Computed values

GW (G0W0@HSE06) run on triclinic ordered Hf₀.₅Zr₀.₅SSe (space group No. 1) finished: calculated VBM–CBM gap = 1.57 eV